DFT results

La12Ni6Zn [Im-3] / DFT-r2SCAN / shortest Ni–Ni distance: 2.57 Å / first-neighbor distance r(La–Ni): 2.74 Å / first-neighbor distance r(La–Zn): 3.65 Å
SrMgCu₂Si₂ [P3̄m1, No. 164] / DFT-r2SCAN / first-neighbor distance r(Cu–Si): 2.42 Å / first-neighbor distance r(Mg–Cu): 2.69 Å / first-neighbor distance r(Sr–Si): 3.24 Å
Li2MnCrF6 [P1] / r2SCAN+U / first-neighbor distance r(Li–F): 1.87 Å / first-neighbor distance r(Cr–F): 1.98 Å / first-neighbor distance r(Mn–F): 2.09 Å
PbGaPuO5 [C2/c] / DFT-r2SCAN / first-neighbor distance r(Ga–O): 1.85 Å / first-neighbor distance r(Pu–O): 2.10 Å / first-neighbor distance r(Pb–O): 2.43 Å
C₈H₇F₃O [P2₁2₁2₁, No. 19] / r2SCAN+rVV10 / first-neighbor distance r(H–O): 0.98 Å / first-neighbor distance r(C–H): 1.08 Å / first-neighbor distance r(C–F): 1.34 Å / shortest C–C distance: 1.39 Å
La₃Cu₂Ga₄ [Cm, No. 8] / DFT-r2SCAN / shortest Ga–Ga distance: 2.56 Å / first-neighbor distance r(Cu–Ga): 2.58 Å / first-neighbor distance r(La–Cu): 3.02 Å / first-neighbor distance r(La–Ga): 3.02 Å
LaMgSb₃ [Pbcm, No. 57] / r2SCAN+rVV10 / shortest Sb–Sb distance: 2.89 Å / first-neighbor distance r(Mg–Sb): 2.92 Å / first-neighbor distance r(La–Sb): 3.21 Å
Sr₂YReO₆ double perovskite / DFT-r2SCAN / first-neighbor distance r(Re–O): 1.94 Å / first-neighbor distance r(Y–O): 2.20 Å / first-neighbor distance r(Sr–O): 2.54 Å
Ca₄NiAg [C2/c, No. 15] / DFT-r2SCAN / first-neighbor distance r(Ca–Ni): 2.90 Å / first-neighbor distance r(Ca–Ag): 3.10 Å
NiCo₂O₆ [C2/m, No. 12] / r2SCAN+U+rVV10 / first-neighbor distance r(Ni–O): 1.85 Å / first-neighbor distance r(Co–O): 1.86 Å
NiPd₂Cu [R3̄m, No. 166] / DFT-r2SCAN / first-neighbor distance r(Ni–Pd): 2.59 Å / first-neighbor distance r(Pd–Cu): 2.63 Å
C₂₀H₄₄N₄NiO₄P₂S₄ [P1̄, No. 2] / r2SCAN+rVV10 / first-neighbor distance r(N–H): 1.02 Å / first-neighbor distance r(H–C): 1.09 Å / first-neighbor distance r(N–C): 1.32 Å / first-neighbor distance r(C–O): 1.46 Å / first-neighbor distance r(P–O): 1.58 Å / first-neighbor distance r(C–S): 1.73 Å
K₂Tl₃Cl₅ [C2/m, No. 12] / r2SCAN+rVV10 / first-neighbor distance r(Tl–Cl): 3.00 Å / first-neighbor distance r(K–Cl): 3.18 Å
Ba₆PSe₂Br₃ [C2/m, No. 12] / r2SCAN+rVV10 / first-neighbor distance r(Ba–P): 3.14 Å / first-neighbor distance r(Ba–Se): 3.23 Å / first-neighbor distance r(Ba–Br): 3.37 Å
Cu₄Al [P2₁/m, No. 11] / DFT-r2SCAN / shortest Cu–Cu distance: 2.53 Å / first-neighbor distance r(Cu–Al): 2.55 Å
CeFe9Si4 [I4/mcm] / DFT-r2SCAN / shortest Fe–Fe distance: 2.39 Å / first-neighbor distance r(Fe–Si): 2.43 Å / first-neighbor distance r(Ce–Si): 3.30 Å
CaNi₂Si₂ [P4/nmm, No. 129] / DFT-r2SCAN / first-neighbor distance r(Ni–Si): 2.31 Å / first-neighbor distance r(Ca–Ni): 3.02 Å
Ba₆Tc₃O₁₄ [P3, No. 143] / DFT-r2SCAN / first-neighbor distance r(Tc–O): 1.81 Å / first-neighbor distance r(Ba–O): 2.61 Å
Ho3NTe3 [P21/c] / r2SCAN+rVV10 / first-neighbor distance r(Ho–N): 2.18 Å / first-neighbor distance r(Ho–Te): 2.99 Å
Zr₂Au₃ [I4/mmm, No. 139] / DFT-r2SCAN / first-neighbor distance r(Zr–Au): 2.89 Å
KBrCl₂ [P2₁/c, No. 14] / r2SCAN+rVV10 / first-neighbor distance r(Br–Cl): 2.40 Å / first-neighbor distance r(K–Cl): 3.06 Å
CeAgNSe [P4/nmm] / DFT-r2SCAN / first-neighbor distance r(Ce–N): 2.29 Å / first-neighbor distance r(Ag–Se): 2.77 Å
SrRhAlSi2 [I-4m2] / DFT-r2SCAN / first-neighbor distance r(Al–Si): 2.50 Å / first-neighbor distance r(Rh–Si): 2.50 Å / first-neighbor distance r(Sr–Si): 3.17 Å
La₈Ni₂Rh [C2/m, No. 12] / DFT-r2SCAN / first-neighbor distance r(La–Rh): 2.76 Å / first-neighbor distance r(La–Ni): 2.88 Å